DFT results

formula; symmetry; system; functional; WF [eV]
Au2 Mn3 Pt7(001) slab; C2221; -; r2SCAN meta-GGA; 5.15
Lu4 Pd3(001) slab; I4/mmm; -; r2SCAN+rVV10; 3.61
C5 Mn10 Zn2(100) slab; C2/m; -; r2SCAN meta-GGA; 4.24
PaIr3; Pm-3m; (221) surface; r2SCAN meta-GGA; 4.00